Calculated properties

formula; space group; case; functional; remark; result
In2NbBr6; C2/m, monoclinic; -; PBEsol+DMFT; -; "largest lasting moment of a d shell in the paramagnet 0.936 μB; largest instantaneous moment of a d shell 1.700 μB"
RhAgCu5Al; Pmm2, orthorhombic; [010], [001] shear strain component = +1.12%; PBEsol+DMFT; -; "largest lasting moment of a d shell in the paramagnet 0.099 μB; largest instantaneous moment of a d shell 1.117 μB; mass enhancement of the quasiparticles 1.087"
MoMnCo6; P-6m2, hexagonal; -; PBEsol+DMFT; -; "largest lasting moment of a d shell in the paramagnet 2.283 μB; largest instantaneous moment of a d shell 2.934 μB; mass enhancement of the quasiparticles 2.412"
Nb2TaSiGe5; C2, monoclinic; -; PBEsol+DMFT; -; "largest lasting moment of a d shell in the paramagnet 0.086 μB; largest instantaneous moment of a d shell 1.724 μB; mass enhancement of the quasiparticles 1.050"
CoIn2GeO6; R3, rhombohedral; -; PBEsol+DMFT; -; "largest lasting moment of a d shell in the paramagnet 2.874 μB; largest instantaneous moment of a d shell 2.898 μB"
Hf2Ti2Al3; P6/mmm, hexagonal; -; PBEsol+DMFT; -; "largest lasting moment of a d shell in the paramagnet 0.192 μB; largest instantaneous moment of a d shell 1.635 μB; mass enhancement of the quasiparticles 1.147"
NiSb4Te7; P-3m1; at 8 GPa; PBEsol+DMFT; -; "largest lasting moment of a d shell in the paramagnet 0.370 μB; largest instantaneous moment of a d shell 0.989 μB; mass enhancement of the quasiparticles 1.425"
Cr5Ir; P4/mmm; -1% biaxial strain in the (100) plane; PBEsol+DMFT; -; "largest lasting moment of a d shell in the paramagnet 0.902 μB; largest instantaneous moment of a d shell 2.257 μB; mass enhancement of the quasiparticles 1.616"
HfTiO4; Pm, monoclinic; -; PBEsol+DMFT; -; "largest lasting moment of a d shell in the paramagnet 0.000 μB; largest instantaneous moment of a d shell 1.158 μB"
MoCo5Pt6; Immm; at 4 GPa; PBEsol+DMFT; -; "largest lasting moment of a d shell in the paramagnet 1.436 μB; largest instantaneous moment of a d shell 1.824 μB; mass enhancement of the quasiparticles 2.538"
BaRh3Zn2; P6/mmm, hexagonal; -2.4% equibiaxial strain in (0001); PBEsol+DMFT; -; "largest lasting moment of a d shell in the paramagnet 0.156 μB; largest instantaneous moment of a d shell 1.099 μB; mass enhancement of the quasiparticles 1.284"
FeCo2Sn; P4/mmm, tetragonal; +1.6% biaxial (001) strain at constant perpendicular cell length; PBEsol+DMFT; -; "largest lasting moment of a d shell in the paramagnet 2.593 μB; largest instantaneous moment of a d shell 2.773 μB"
Ru2Ir9Co; P4/mmm, tetragonal; +1.2% equibiaxial strain in (001); PBEsol+DMFT; -; "largest lasting moment of a d shell in the paramagnet 0.405 μB; largest instantaneous moment of a d shell 1.568 μB; mass enhancement of the quasiparticles 1.147"
YFeCd5; P4/mmm, tetragonal; -; PBEsol+DMFT; not the ground state; "largest lasting moment of a d shell in the paramagnet 2.171 μB; largest instantaneous moment of a d shell 2.395 μB"
Fe6C3N2; R-3m, rhombohedral; -; PBEsol+DMFT; -; "largest lasting moment of a d shell in the paramagnet 0.566 μB; largest instantaneous moment of a d shell 1.931 μB; mass enhancement of the quasiparticles 1.617"
Cs2LiCoF6; P-3m1, trigonal; -; PBEsol+DMFT; -; "largest lasting moment of a d shell in the paramagnet 3.813 μB; largest instantaneous moment of a d shell 3.834 μB"
Co2AgCu3; P4/mmm, tetragonal; -; PBEsol+DMFT; -; "largest lasting moment of a d shell in the paramagnet 1.408 μB; largest instantaneous moment of a d shell 1.768 μB; mass enhancement of the quasiparticles 5.619"
LaRu12; I4/mmm, tetragonal; -; PBEsol+DMFT; -; "largest lasting moment of a d shell in the paramagnet 0.222 μB; largest instantaneous moment of a d shell 1.618 μB; mass enhancement of the quasiparticles 1.273"
HfNi5As; P4/mmm, tetragonal; using the TiNi5As cell parameters; PBEsol+DMFT; -; "largest lasting moment of a d shell in the paramagnet 0.041 μB; largest instantaneous moment of a d shell 1.014 μB; mass enhancement of the quasiparticles 1.225"
Co4InNi; P-6m2, hexagonal; -; PBEsol+DMFT; -; "largest lasting moment of a d shell in the paramagnet 1.027 μB; largest instantaneous moment of a d shell 1.695 μB; mass enhancement of the quasiparticles 2.447"
MgNbCu4; F-43m, cubic; -; PBEsol+DMFT; -; "largest lasting moment of a d shell in the paramagnet 0.650 μB; largest instantaneous moment of a d shell 1.976 μB; mass enhancement of the quasiparticles 1.311"
Ti4CN; I-4m2, tetragonal; -; PBEsol+DMFT; -; "largest lasting moment of a d shell in the paramagnet 0.089 μB; largest instantaneous moment of a d shell 1.573 μB; mass enhancement of the quasiparticles 1.190"
La3Fe2O3P2; I4/mmm, tetragonal; [100], [001] shear strain component = +1.5%; PBEsol+DMFT; -; "largest lasting moment of a d shell in the paramagnet 0.223 μB; largest instantaneous moment of a d shell 1.570 μB; mass enhancement of the quasiparticles 1.265"
Ti2Mn2Ir2GaAl; P-4m2; -; PBEsol+DMFT; -; "largest lasting moment of a d shell in the paramagnet 1.226 μB; largest instantaneous moment of a d shell 2.196 μB; mass enhancement of the quasiparticles 2.021"
Ca2PtNiO6; R-3; -; PBEsol+DMFT; -; "largest lasting moment of a d shell in the paramagnet 0.090 μB; largest instantaneous moment of a d shell 1.245 μB"
Co2Pt2PdNi; P4mm; -1.5% biaxial strain in the (001) plane; PBEsol+DMFT; -; "largest lasting moment of a d shell in the paramagnet 1.489 μB; largest instantaneous moment of a d shell 1.857 μB; mass enhancement of the quasiparticles 2.970"
BaCu2O3; Cmmm; +1% biaxial strain in the (001) plane; PBEsol+DMFT; -; "largest lasting moment of a d shell in the paramagnet 0.802 μB; largest instantaneous moment of a d shell 0.924 μB"
MnFeCoNi; R3m, rhombohedral; +3% equibiaxial strain in (0001); PBEsol+DMFT; -; "largest lasting moment of a d shell in the paramagnet 1.771 μB; largest instantaneous moment of a d shell 2.631 μB; mass enhancement of the quasiparticles 3.083"
half-Heusler NbIrGe; F-43m, cubic; -; PBEsol+DMFT; -; "largest lasting moment of a d shell in the paramagnet 0.022 μB; largest instantaneous moment of a d shell 1.680 μB"
Na2NiS2; Ibam; -; PBEsol+DMFT; not the ground state; "largest lasting moment of a d shell in the paramagnet 0.426 μB; largest instantaneous moment of a d shell 1.115 μB; mass enhancement of the quasiparticles 1.575"
ScNiBi2; P4/nmm, tetragonal; -; PBEsol+DMFT; -; "largest lasting moment of a d shell in the paramagnet 0.059 μB; largest instantaneous moment of a d shell 0.941 μB; mass enhancement of the quasiparticles 1.129"
Mn3GaVSe8; R3m; -0.5% biaxial strain in the (0001) plane; PBEsol+DMFT; -; "largest lasting moment of a d shell in the paramagnet 2.290 μB; largest instantaneous moment of a d shell 2.755 μB"